Computed values

Within hybrid DFT (HSE06), the point defect N_i in cubic Cu2O (Pn-3m) (remark: this charge state isn't settled) is found to have a distance from the N atom to its nearest neighbour, Cu (charge +1) of 1.90 Å, a distance from the N atom to its nearest neighbour, Cu (charge 0) of 1.90 Å, a distance from the N atom to its nearest neighbour, Cu (charge -1) of 1.87 Å and a distance from the N atom to its nearest neighbour, Cu (charge -2) of 1.83 Å.